Simulation summary

| Crystal | Symmetry | System | Method | Remark | Surface energy [J/m2] | measured |
|---|---|---|---|---|---|---|
| ZrGe (100) | Pnma | 10.5-Å-thick slab | MACE-MPA-0 (machine-learned potential) | - | 1.87 | - |
| hexagonal Na3Sb (0001) | - | 4.7-Å-thick slab | DFT-r2SCAN | doubtful: it includes the strain energy of another functional's geometry | 0.31 | - |
| AlInN2 (11-20) | R3m | 6.7-Å-thick slab | PBEsol+D3 | doubtful: it includes the strain energy of another functional's geometry | 1.83 | - |
| PdHfSi (010) | Pnma | 5.8-Å-thick slab | PET-OMat-S+D3(BJ) (machine-learned potential) | - | 2.72 | - |
| Al2Ga2InAs5 (010) | Cm | 6.2-Å-thick slab | DFT-r2SCAN | doubtful: it includes the strain energy of another functional's geometry | 0.77 | - |
| MnP-type PdSi | Pnma | (001) surface, 9.2 Å film | DFT-PBEsol | - | 1.80 | - |
| TiZrO4 (100) | C2/m | 15.2-Å-thick slab | PBE+U | doubtful: it includes the strain energy of another functional's geometry | 1.11 | - |
| AgCuIn4 | Cmme | (110) surface, 4.7 Å film | optB88-vdW | doubtful: it includes the strain energy of another functional's geometry | 0.58 | - |
| In | Fm-3m | (110) surface, 10.1 Å film | DFT (LDA) | doubtful: it includes the strain energy of another functional's geometry | 0.49 | In (I4/mmm): mean surface energy 0.63 J/m² (generally measured just below melting point) |
| AlTi (001) | C2/m | 4.3-Å-thick slab | DFT (LDA) | doubtful: it includes the strain energy of another functional's geometry | 2.33 | - |
| BiSb3SeTe5 (010) | Cm | 4.3-Å-thick slab | DFT-PBEsol | - | 0.27 | - |
| CaGe (001) | Cmcm | 7.9-Å-thick slab | SevenNet-0 (machine-learned potential) | - | 0.68 | - |